Calculations on (tert-butyl)phosphine adsorbed on a-Al$_2$O$_3$ slab with 7.2 surface OH per nm² (surface cell area 1.11 nm²) with transition-state theory on r2SCAN+rVV10 (remark: not checked against measurements; one patch of a glass that a learned potential made; the slab has a lower form) yield a Arrhenius activation energy of molecular desorption (250 °C) of 0.81 eV, a log10 of the prefactor of molecular desorption in s⁻¹ (250 °C) of 17.1, a log10 of the rate constant of molecular desorption in s⁻¹ (150 °C) of 7.4, a log10 of the rate constant of molecular desorption in s⁻¹ (250 °C) of 9.3, a log10 of the rate constant of molecular desorption in s⁻¹ (350 °C) of 10.6 and a log10 of the rate constant of molecular desorption in s⁻¹ (450 °C) of 11.4. Calculations on tetrakis(dimethylamido)hafnium adsorbed on a full inhibitor layer of acetic acid (bound by AcOH + OH* → C2H3O2* + H2O; 5.7 per nm²), less one molecule per cell, on wurtzite CoO(0001) with 5.7 bridging OH per nm² (a model of native cobalt oxide) (surface cell area 1.40 nm²) with transition-state theory on optB88-vdW//r2SCAN+rVV10 (remark: not checked against measurements; this method nearly closes the oxide's gap; with estimated vibrations) yield a Arrhenius activation energy of molecular desorption (250 °C) of 0.95 eV, a log10 of the rate constant of molecular desorption in s⁻¹ (150 °C) of 7.8, a log10 of the rate constant of molecular desorption in s⁻¹ (250 °C) of 10.0 and a log10 of the rate constant of molecular desorption in s⁻¹ (350 °C) of 11.4.